DFT results

## Hf₅Nb₃In₄ [#8]
HSE06 hybrid DFT results
remark: doubtful: the average over energy may be far from the value at the Fermi level itself, and can even change the other way
density of states within about 0.4 eV of the Fermi level: 0.561 states/eV per atom

## CaAuIn₂ [#63], Sr incorporated on the Ca sublattice (SrCa), 1-in-8 replacement
r2SCAN meta-GGA results
density of states within about 0.4 eV of the Fermi level: 0.307 states/eV per atom

## Ba2Pt3AuGa4 [P-4m2], neutral Pt vacancy (5-fold site), 30-atom cell
DFT (PBEsol) results
density of states within about 0.4 eV of the Fermi level: 0.536 states/eV per atom

## YIrO₄ [#14], S incorporated on the O sublattice (SO) (site 1 of 4), 1-in-32 replacement
MS-PBEl results
density of states within about 0.4 eV of the Fermi level: 0.579 states/eV per atom

## CaRu2Ga5 [C2/m]
rVV10 results
density of states within about 0.4 eV of the Fermi level: 0.476 states/eV per atom

## TiTa₃NbC₄ [#8]
r2SCAN meta-GGA results
density of states within about 0.4 eV of the Fermi level: 0.387 states/eV per atom
energy of mixing from TiNb4C4 and TiTa4C4 in the I4/m structure: -1.553 meV/atom

## CoCu2Al4 [R-3m], neutral O interstitial, 28-atom cell
DFT (PBEsol) results
density of states within about 0.4 eV of the Fermi level: 0.469 states/eV per atom
spin polarisation near the Fermi level: -12.65 %
net spin moment of the cell: 2.169 μB
largest spin moment on one atom: 0.590 μB

## In₂GeGa₂Te₅ [#8]
r2SCAN meta-GGA results
density of states within about 0.4 eV of the Fermi level: 0.333 states/eV per atom

## In₃Se₄, neutral In vacancy (VIn) (6-fold site) in a sheet, 28 atoms per supercell
r2SCAN meta-GGA results
density of states within about 0.4 eV of the Fermi level: 0.073 states/eV per atom

## Y₆Ge₂SbSe₃ [#2]
r2SCAN meta-GGA results
density of states within about 0.4 eV of the Fermi level: 0.201 states/eV per atom

## ordered PtSe₁.₅Te₀.₅ [#11]
r²SCAN+D3(BJ) results
density of states within about 0.4 eV of the Fermi level: 0.293 states/eV per atom

## Pt₉Pd₂Au [#123], Ni incorporated on the Pt sublattice (NiPt) (site 3 of 4), 1-in-36 replacement
r2SCAN meta-GGA results
density of states within about 0.4 eV of the Fermi level: 1.306 states/eV per atom
spin polarisation near the Fermi level: -10.41 %
largest spin moment on one atom: 1.138 μB

## V₃Mo₃B₄ [#5]
HSE06 hybrid DFT results
density of states within about 0.4 eV of the Fermi level: 0.323 states/eV per atom

## Ca₂Rh₃Pt [#166], Mg incorporated on the Ca sublattice (MgCa), 1-in-8 replacement
SCAN results
density of states within about 0.4 eV of the Fermi level: 0.762 states/eV per atom

## MgZnGa6 [P4/mmm], neutral H interstitial, 32-atom cell
LDA+SOC results
density of states within about 0.4 eV of the Fermi level: 0.354 states/eV per atom

## Hf2Te3 [R-3]
r²SCAN+D3(BJ) results
density of states within about 0.4 eV of the Fermi level: 0.447 states/eV per atom

## Sr2Rh3PdGe4 [P-4m2], neutral Rh vacancy (5-fold site), 30-atom cell
r²SCAN+SOC results
density of states within about 0.4 eV of the Fermi level: 0.568 states/eV per atom

## AuCu₆Sn₅ [#187], neutral Cu self-interstitial (Cuᵢ), 36 atoms per supercell
HSE06 hybrid DFT results
density of states within about 0.4 eV of the Fermi level: 0.297 states/eV per atom

## MoAl₅ [#167], Au incorporated on the Mo sublattice (AuMo), 1-in-8 replacement
r2SCAN meta-GGA results
density of states within about 0.4 eV of the Fermi level: 0.299 states/eV per atom

## ScZr4In [C2/m], Hf substituting for Sc, 1 in 6
r2SCAN meta-GGA results
density of states within about 0.4 eV of the Fermi level: 1.088 states/eV per atom

## Cu₃Sn₂Bi [#194], Sb incorporated on the Sn sublattice (SbSn), 1-in-12 replacement
AM05 results
density of states within about 0.4 eV of the Fermi level: 0.401 states/eV per atom

## Zr₂Al₂Si₂C₅ [#166]
r²SCAN+D3(BJ) results
density of states within about 0.4 eV of the Fermi level: 0.127 states/eV per atom

## Fe4Co3Ni9 [P-4m2]
optB86b-vdW results
density of states within about 0.4 eV of the Fermi level: 0.870 states/eV per atom
spin polarisation near the Fermi level: -50.74 %
largest spin moment on one atom: 2.828 μB

## V₄InC₂Sb [#187], Zn incorporated on the In sublattice (Zn_In), 1-in-4 replacement
DFT (PBEsol) results
density of states within about 0.4 eV of the Fermi level: 0.767 states/eV per atom